First-principles data

Q: What does r²SCAN+rVV10 give for the reaction PH2C(CH3)3(g) → PH2* + C(CH3)3* (dissociative adsorption) at two neighbouring rebonded atoms at a step's foot (bare Si and bare Si) on otherwise H-covered Si(001)-(2×1) with SB steps (rebonded) (4.73 nm² cell)?
A: The P-Si internuclear distance across the new bond in the optimized product structure is 2.29 angstrom and the C-Si internuclear distance across the new bond in the optimized product structure is 1.93 angstrom.